First-principles data

Q: What does r2SCAN+rVV10 give for the band of the C-C stretch of CH bonded to two C and Hf (the higher in wavenumber of 2 such; 2 modes per cell) at the reacting site after the step O-H* + O-Hf(C5H5)(NMe2)2* → (O)2Hf(C5H5)(NMe2)* + HNMe2 (earlier: HfCp(NMe2)3 binds at O-H and loses NMe2 as HNMe2) on a-SiO2 with 4.1 surface OH sites per nm² (cell covering 1.5 square nanometres) (remark: one small patch, and a learned potential made the glass; the product may have lower forms)?
A: The mean internuclear distance r of the bonds taking part in the stretch is 1.416 Å, the axial component of the bond's Cartesian interatomic force constant is 28.9 eV/Å² and the proportion of the band due to the named motion is 72 %.

Q: What does rev-vdW-DF2 give for the band of the symmetric Si-H stretch of SiH2 bonded to Si (one mode per cell) at the reacting site after the step Si2H6(g) → Si2H5* + H* (at the two atoms of one dimer (bare Si and bare Si)) on pristine Si(001)(2×1) (cell covering 2.4 square nanometres) (remark: the product may have lower forms)?
A: The mean internuclear distance r of the bonds taking part in the stretch is 1.496 Å.

Task: estimate the PBEsol result for the band of the symmetric C-H stretch of CH3 bonded to Si (3 modes per cell) at the reacting site after the step O-H* + SiMe3(NMe2) → O-SiMe3* + HNMe2 on hydroxylated MgO(111), with 13.1 bridging OH per nm² (0.9 nm² cell) (remark: the product may have lower forms).
Answer: mean internuclear distance r of the bonds taking part in the stretch 1.105 Å

Task: estimate the r2SCAN+rVV10 result for the band of the N-C stretch of CH3 bonded to N (the 3rd highest in wavenumber of 3 such; 2 modes per cell) at the reacting site after the step N-H* + Hf(NEtMe)4 → N-Hf(NEtMe)3* + HNEtMe on saturated AlN(10-10) with one Al–NH2 bond per topmost Al and one N–H bond per topmost N (cell covering 0.9 square nanometres) (remark: the product may have lower forms).
Answer: mean internuclear distance r of the bonds taking part in the stretch 1.458 Å

Task: estimate the PBEsol result for the band of the O-H stretch of OH bonded to two Zr (4 modes per cell) at the reacting site before the step O-H* + MoO2Cl2 → O-MoO2Cl* + HCl on OH-terminated monoclinic ZrO2(-111) (4.5 bridging OH nm⁻²) (cell covering 1.3 square nanometres).
Answer: mean internuclear distance r of the bonds taking part in the stretch 0.975 Å

Task: estimate the rev-vdW-DF2 result for the band of the O-H stretch of OH bonded to two Al (the lower in wavenumber of 2 such; one mode per cell) at the reacting site after the step O-H* + O-HfCl3* → (O)2HfCl2* + HCl (earlier: HfCl4 binds at O-H and loses Cl as HCl) on hydroxylated α-Al2O3(0001), with 15.3 bridging OH per nm² (1.4 nm² cell) (remark: the product may have lower forms).
Answer: mean internuclear distance r of the bonds taking part in the stretch 0.973 Å

Task: estimate the r2SCAN+rVV10 result for the band of the Si-Si stretch of Si bonded to three C and Si (mixed with the motion of the slab's own bonds; one mode per cell) at the reacting site after the step Si-H* + SiMe3(NMe2) → Si-SiMe3* + HNMe2 on H-terminated Si0.5Ge0.5(100)-(2×1) (one H per dimer atom) (cell covering 1.2 square nanometres) (remark: one random arrangement of the alloy; the product may have lower forms).
Answer: mean internuclear distance r of the bonds taking part in the stretch 2.362 Å, axial component of the bond's Cartesian interatomic force constant 8.3 eV/Å² and proportion of the band due to the named motion 60 %

Q: What does r2SCAN+rVV10 give for the band of the symmetric N-H stretch of hydrogen-bonded NH2 bonded to N (one mode per cell) at the reacting site after the step N-MoF5* + N2H4 → N-MoF4(NHNH2)* + HF (earlier: MoF6 binds at N-H and loses F as HF; one surface proton had also moved) on β-Si3N4(0001) (NH2: 6.0 nm⁻², NH: 6.0 nm⁻²) (cell covering 1.5 square nanometres) (remark: the product may have lower forms)?
A: The mean internuclear distance r of the bonds taking part in the stretch is 1.017 Å, the axial component of the bond's Cartesian interatomic force constant is 39.5 eV/Å² and the H-bond contact distance between H and F is 1.93 Å.

Q: What does rev-vdW-DF2 give for the band of the symmetric Si-H stretch of SiH2 bonded to Si (one mode per cell) at the reacting site after the step Si2H6(g) → Si2H5* + H* (at the two atoms of one dimer (bare Si and bare Si)) on clean Si0.75Ge0.25(001)-2×1 (cell covering 2.4 square nanometres) (remark: the product may have lower forms)?
A: The mean internuclear distance r of the bonds taking part in the stretch is 1.497 Å.

Q: What does PBEsol give for the band of the O-H stretch of hydrogen-bonded OH bonded to two Hf (2 modes per cell) at the reacting site before the step O-H* + Hf(OMe)4 → O-Hf(OMe)3* + MeOH on hydroxylated monoclinic HfO2(-111), with 2.3 terminal OH and 2.3 bridging OH per nm² (1.3 nm² cell)?
A: The mean internuclear distance r of the bonds taking part in the stretch is 1.030 Å.

Task: estimate the rev-vdW-DF2 result for the band of the Si-H stretch of SiH bonded to three C (5 modes per cell) at the reacting site before the step Si-H* + MoO2Cl2 → Si-MoO2Cl* + HCl on 4H-SiC(0001) with 1 ML of H atop the surface Si atoms (cell covering 1.0 square nanometres).
Answer: mean internuclear distance r of the bonds taking part in the stretch 1.502 Å

Q: What does rev-vdW-DF2 give for the band of the Ge-H stretch of GeH3 bonded to Si (one mode per cell) at the reacting site after the step GeH4(g) → GeH3* + H* (at the two atoms of one dimer (bare Si and bare Si)) on clean Si0.25Ge0.75(001)-2×1 (2.5 nm² cell) (remark: the product may have lower forms)?
A: The mean internuclear distance r of the bonds taking part in the stretch is 1.543 Å.

Q: What does r2SCAN+rVV10 give for the band of the antisymmetric C-H stretch of CH3 bonded to C (2 modes per cell) at the reacting site after the step EtSH → SEt* + H* (EtSH dissociates at a bond to H) on bare Co(0001) (0.8 nm² cell) (remark: the product may have lower forms)?
A: The mean internuclear distance r of the bonds taking part in the stretch is 1.094 Å and the axial component of the bond's Cartesian interatomic force constant is 29.6 eV/Å².

Q: What does PBEsol give for the band of the symmetric C-H stretch of CH2 bonded to C and N (2 modes per cell) at the reacting site after the step O-H* + Hf(NEtMe)4 → O-Hf(NEtMe)3* + HNEtMe on (OH + H)/Ge(100)-(2×1) with one pair on every dimer and all pairs oriented alike along the row (cell covering 1.3 square nanometres) (remark: the product may have lower forms)?
A: The mean internuclear distance r of the bonds taking part in the stretch is 1.115 Å.